Calculated properties

We ran HSE06 on a monoclinic Bi2AgSe3Cl(010) slab (P21/m, #11) (8.2 Å thick layer) and found that its computed Eg (direct) is 1.562 eV.

When a neutral missing gallium atom in rhombohedral Ga3In4Sb7 (R3, #146) (28-atom supercell, referenced to the pure elements) is calculated with r2SCAN, the formation enthalpy is 2.6 eV.

We ran vdW-DF2 on monoclinic silver(I) permanganate (P21/c, #14) (remark: doubtful: it includes the strain energy of another functional's geometry) and found that its E_f is -1.3 eV atom⁻¹.

When a neutral Se interstitial in LaSnSe (I4/mmm) (30-atom cell) is calculated with r2SCAN, the maximum atomic displacement in the host lattice is 3.544 Å.

We ran HSE06 on a monoclinic AlZn2Ba2(010) slab (C2/m, #12) (4.9 Å thick layer) (remark: doubtful: it includes the strain energy of another functional's geometry) and found that its surface formation energy is 0.4 J m⁻².

When a neutral missing mercury atom (site 1 of 2) in monoclinic ordered Mg0.2Cd0.4Hg0.4Te (Cm, #8) (30-atom supercell, referenced to the pure elements) is calculated with r²SCAN+SOC (remark: doubtful: it includes the strain energy of another functional's geometry), the formation enthalpy is 1.9 eV.

We ran LDA on cubic In2Ni6N (Fm-3m, #225) and found that its near-Fermi-level density of states (DOS, window half-width ≈ 0.2 eV) is 0.692 states/eV per atom.

When tetragonal AlInSrTe4 (P4/nbm, #125) is calculated with PET-MAD-S 1.6+D3(BJ) (machine-learned potential), the mean atomic volume is 35 Å³ per atom.